DFT results

1. trigonal CuPtCo (P3m1): MACE-MPA-0 (machine-learned potential) C44 58.51 GPa, νH 0.324, polycrystalline longitudinal elastic wave velocity vl 4.610 km s⁻¹, shear sound speed (polycrystalline) 2.353 km s⁻¹, θD^el 331.7 K
2. rhombohedral Pb₂Si₃CGe₄ (R3m): PET-MAD-S 1.6 (machine-learned potential) C44 25.60 GPa, νH 0.360, polycrystalline longitudinal elastic wave velocity vl 3.858 km s⁻¹, shear sound speed (polycrystalline) 1.805 km s⁻¹, θD^el 213.4 K
3. trigonal Ta₃Ti₃C₄Si₂ (P3m1): PET-OMat-S (machine-learned potential) C44 153.2 GPa
4. trigonal Co₂V (P3̄m1): PET-OMat-S (machine-learned potential) C44 32.47 GPa, νH 0.418, polycrystalline longitudinal elastic wave velocity vl 5.185 km s⁻¹, shear sound speed (polycrystalline) 1.942 km s⁻¹, θD^el 291.2 K
5. tetragonal ordered Na₀.₅Li₀.₅Br (P4/mmm): PET-MAD-S 1.6 (machine-learned potential) C44 12.91 GPa, νH 0.247, polycrystalline longitudinal elastic wave velocity vl 3.641 km s⁻¹, shear sound speed (polycrystalline) 2.110 km s⁻¹, θD^el 242.7 K
6. tetragonal ordered Sn₀.₅Ge₂.₅N₄ (I4̄): PET-MAD-S 1.6 (machine-learned potential) C44 137.6 GPa, νH 0.285, hardness (Vickers, empirical estimate) 14.17 GPa, polycrystalline longitudinal elastic wave velocity vl 7.255 km s⁻¹, shear sound speed (polycrystalline) 3.977 km s⁻¹, θD^el 578.6 K
7. hexagonal ordered Si₀.₅Ge₀.₅ (P6̄m2): LDA C44 47.50 GPa, νH 0.225, hardness (Vickers, empirical estimate) 8.702 GPa, polycrystalline longitudinal elastic wave velocity vl 6.322 km s⁻¹, shear sound speed (polycrystalline) 3.768 km s⁻¹, θD^el 453.0 K
8. rhombohedral Ga₂ScYN₄ (R3̄m): PET-MAD-S 1.6 (machine-learned potential) C44 102.8 GPa
9. trigonal AlGaInAs₃ (P3m1): PET-MAD-S 1.6 (machine-learned potential) C44 29.58 GPa, νH 0.271, hardness (Vickers, empirical estimate) 5.041 GPa, polycrystalline longitudinal elastic wave velocity vl 4.661 km s⁻¹, shear sound speed (polycrystalline) 2.613 km s⁻¹, θD^el 297.3 K
10. tetragonal CuCo (I4₁/amd): EAM (force field) C44 97.42 GPa, νH 0.313, polycrystalline longitudinal elastic wave velocity vl 5.047 km s⁻¹, shear sound speed (polycrystalline) 2.632 km s⁻¹, θD^el 389.2 K
11. tetragonal ordered Ga₀.₈Al₀.₂Bi (I4̄): PET-MAD-S 1.6 (machine-learned potential) C44 31.28 GPa, νH 0.260, polycrystalline longitudinal elastic wave velocity vl 3.238 km s⁻¹, shear sound speed (polycrystalline) 1.843 km s⁻¹, θD^el 191.8 K
12. rhombohedral TiCrSiN (R3m): MACE-MPA-0 (machine-learned potential) C44 58.75 GPa, νH 0.299, polycrystalline longitudinal elastic wave velocity vl 6.683 km s⁻¹, shear sound speed (polycrystalline) 3.580 km s⁻¹, θD^el 528.8 K